Calculated properties

[r²SCAN] Ge₃Si₅ [Cm, monoclinic]: volume = 21 Å3/atom
[HSE06@PBE] LaBiAl2O6 [I-42m]: calculated direct band gap = 4.075 eV
[GGA-PBE] HfVSe₂Te₂, 2D sheet, -1% uniaxial strain along the shortest lattice vector (remark: doubtful): WF = 5.1 eV
[GGA-PBE] Zn3GeSSe2Te, sheet: electron affinity = 3.6 eV